First-principles data

WC gives the orthorhombic CdPb$_2$S$_3$ (100) surface (Immm) (t$_{film}$ = 4.0 Å) an electron affinity of 2.96 eV. r²SCAN+SOC predicts that tetragonal BiAu$_4$Pd$_3$ (I4/mmm) has a density of states within about 0.4 eV of the Fermi level of 0.468 states/eV per atom. r2SCAN meta-GGA gives tetragonal Ga$_4$Co$_2$Fe (I4/mmm) (remark: doubtful) a lattice constant a of 5.672 Å, a lattice constant c of 5.763 Å, a density of 8.108 g/cm³, a mean distance to the nearest neighbour of 2.469 Å and a mean distance from Fe to its 8 nearest neighbours of 2.469 Å. PET-MAD-S 1.6 (machine-learned potential) predicts that tetragonal Ga$_2$AgPt$_2$ (P4/mbm) has a shear modulus (Hill average) of 39.50 GPa, a Young's modulus (Hill average) of 108.3 GPa, an elastic constant C11 of 185.3 GPa, an elastic constant C12 of 123.0 GPa, an elastic constant C13 of 99.09 GPa and an elastic constant C33 of 254.0 GPa. r2SCAN meta-GGA gives an atomically thin sheet of orthorhombic YFBr$_2$ (Immm) (2-layer stack) an ionization energy of 7.79 eV. DFT (PBEsol) gives a Va$_\text{Ga}^{0}$ center in orthorhombic GaCu$_2$AgS$_4$ (Pmn2$_1$) (supercell size: 32 atoms) a density of states within about 0.4 eV of the Fermi level of 0.638 states/eV per atom. SG4 predicts that the tetragonal Ru$_3$Sc$_4$Si (110) surface (P4/mmm) (t$_{film}$ = 11.4 Å) has a density of states within about 0.2 eV of the Fermi level of 0.624 states/eV per atom. r²SCAN+D3(BJ) gives a Bi$_\text{Ta}$ center (next to 4 S and 2 Se) in orthorhombic MoTa$_3$S$_6$Se$_2$ (Imm2) (on 1 of 6 sublattice sites) a lattice constant a of 3.392 Å, a lattice constant b of 24.51 Å, a lattice constant c of 5.890 Å, a mean distance from the doped site to its 6 nearest neighbours of 2.697 Å and a change in volume per atom of 4.461 %.